Computed values

Task: estimate the r2SCAN+rVV10 result for Ni<sub>3</sub>InP<sub>5</sub> (nickel indium phosphide) (Pmn2<sub>1</sub>).
Answer: volume 14.7 Å³/atom

Task: estimate the DFT-PBEsol result for NiPd4Au6 (C2/m).
Answer: bulk modulus 189 GPa